Simulation summary

InB4P3As2 (space group Imm2, no. 44) / PET-OMAD-S (machine-learned potential) / Debye temperature from elastic wave velocities: 583.1 K
Nb5Cu (space group P4/mmm, no. 123) / PBEsol (remark: without LO-TO splitting) / highest Γ-point phonon frequency: 231 cm⁻¹